| Compound | Space group | Functional | Result |
|---|---|---|---|
| K₂CeF₆ | P-62m | PBEsol | Voigt–Reuss–Hill shear modulus 20.58 GPa; VRH-averaged elastic modulus E 53.95 GPa; C11 74.49 GPa; C12 37.49 GPa; C13 21.81 GPa |
| double perovskite Ba₂ZnUO₆ | - | PBEsol | Voigt–Reuss–Hill shear modulus 49.09 GPa; VRH-averaged elastic modulus E 129.8 GPa; C11 174.6 GPa; C12 95.74 GPa; C44 56.83 GPa |
| Nb8Rh | Fmmm | MACE-MPA-0 (machine-learned potential) | Voigt–Reuss–Hill shear modulus 36.31 GPa; VRH-averaged elastic modulus E 102.7 GPa; Poisson's ratio (Hill) 0.414; polycrystalline longitudinal sound velocity 5.286 km s⁻¹; isotropic aggregate V_S 2.028 km s⁻¹; Debye temperature from elastic wave velocities 262.9 K |
| DyAgSe2 | R-3m | MACE-MPA-0 (machine-learned potential) | Voigt–Reuss–Hill shear modulus 12.32 GPa; VRH-averaged elastic modulus E 34.16 GPa; C11 92.76 GPa; C12 39.01 GPa; C13 35.54 GPa; C33 58.69 GPa |